[DFT (r2SCAN)] V₂Zn [Fmmm, #69]: 3d-projected local density of states at the Fermi level per eV per vanadium atom = 0.84, 3d-projected local density of states at the Fermi level per eV per zinc atom = 0.019
[DFT (r2SCAN)] AuNdO₃ [Pbcm, #57]: enthalpy of formation = -2.04 eV/atom
[DFT (r2SCAN)] CGe₂Hf₄N [P3̄m1, #164]: width of the energy range where the principal components of Re ε differ in sign = 0.00 eV, ⟨ε2^inter⟩ (800–2500 nm) = 28
[hybrid DFT (HSE06)] Ca₄ClFN₂ [R3̄m, #166]: calculated band gap = 3.32 eV
[DFT (r2SCAN)] Ge₄TaV [C2/m, #12]: first-neighbor distance r(V–Ge) = 2.67 Å, first-neighbor distance r(Ta–Ge) = 2.74 Å
[r2SCAN+U] AgCuF4 [I4/mcm]: colour parameter L* = 34, colour parameter a* = -16, CIE b* = -6, chroma C* = 17
[DFT (r2SCAN)] Au₃Ga₃Sr [Pmmn, #59]: 4d-projected local density of states at the Fermi level per eV per strontium atom = 0.34, 5d-projected local density of states at the Fermi level per eV per gold atom = 0.089, 4s-projected local density of states at the Fermi level per eV per gallium atom = 0.10, 4p-projected local density of states at the Fermi level per eV per gallium atom = 0.37
[DFT (r2SCAN)] NbPt₈Zn₂ [C2/m, #12]: colour parameter L* = 82, colour parameter a* = 0.00, CIE b* = -1, chroma C* = 1
[DFT (r2SCAN)] ordered Zr₀.₅Ti₀.₅ [Pmma, #51]: ρλ product along the least favorable axis = 13.8 ×10⁻¹⁶ Ω m²
[r2SCAN+rVV10] C₃H₆N₄O [P2₁/c, #14]: electron effective mass at 14° from the a axis = 4.8 m_e, electron mass parallel to the b-axis = 8.6 m_e, electron effective mass along a direction 14° from the reciprocal axis c* = 16 m_e
[DFT (r2SCAN)] NbZr [Pmmn, #59]: width of the energy range where the principal components of Re ε differ in sign = 0.00 eV, ⟨ε2^inter⟩ (800–2500 nm) = 61
[DFT (r2SCAN)] AlMn₈W₃ [P3m1, #156]: modulus of rigidity (G) = 105 GPa, Young's modulus of elasticity = 244 GPa, Poisson's ratio ν = 0.17, D_calc = 10.7 g/cc, bulk modulus = 121 GPa, universal anisotropic index = 0.07
[DFT (r2SCAN)] CaY₃Zn₄ [P4/mmm, #123]: absorptive part of the interband relative permittivity at 0.5 eV = 50, absorptive part of the interband relative permittivity at 0.75 eV = 24, absorptive part of the interband relative permittivity at 1 eV = 16, absorptive part of the interband relative permittivity at 1.25 eV = 11, absorptive part of the interband relative permittivity at 1.5 eV = 13, absorptive part of the interband relative permittivity at 2 eV = 16
[DFT (r2SCAN)] CaCuGe₂Rh [I4̄m2, #119]: ε1 at 633 nm = -4.6, imaginary part of the dielectric function at 633 nm = 6.6
[DFT (r2SCAN)] LaRuSn3 [I4mm]: Fermi-level density of states g(EF) in the presence of SOC = 0.40 per eV per atom
[DFT (r2SCAN)] GaMoSbO6 [P42nm]: mean Bader atomic volume of gallium = 7.0 Å³, mean Bader atomic volume of molybdenum = 10.4 Å³, mean Bader atomic volume of antimony = 9.2 Å³, mean Bader atomic volume of oxygen = 12.1 Å³